gas-phase dissociation TeMePh⁺ → TePh⁺ + CH3
functional: ωB97M-V//ωB97X-D3(BJ)
remark: not checked against measurements
dissociation energy at 0 K: 2.65 eV